We ran r2SCAN ΔSCF on r2SCAN+rVV10 geometries on a surface Ta atom (bonded to 5 N, and to Cl and Mo of the adsorbate; 0.5 Å below the adsorbate-free surface's top heavy atom; one of 2 alike) beside reacted MoOCl4 (split into Cl4Mo (on N and Ta) and O (on Ta)) on structurally distorted (100)-oriented cubic TaN with a bare surface (0.65 nm⁻² coverage) (remark: its lab check passed, but had no case like this; the thin slab distorts; the surface is metastable, as it has a lower form; the slab is probably too thin, so it may be 0.4 eV off; its calibration, in a metal, may not carry over; other products may be lower) and found that its E$_B$(Ta 4f7/2) (E$_F$ = 0, calibrated to one experimental line) is 24.09 eV.